Calculated properties

r2SCAN+rVV10 gives the short-circuited NiSi2(111)/wz-Al0.75Sc0.25N(0001)/NiSi2(111) heterostructure with each electrode terminated by its Si plane (8 cation planes thick, ordered alloy with zigzag chains of the rarer cation, fluorite-type NiSi2 strained to fit the film, abrupt single-domain model) (remark: the same calculation in HSE06 missed its lab check) an electron barrier height for polarization directed away from the interface of 2.18 eV, an electron SBH at the interface on the head side of the polarization vector of 2.10 eV, a hole Schottky barrier height with polarization pointing away from the interface of 1.87 eV and a hole SBH at the interface on the head side of the polarization vector of 1.95 eV.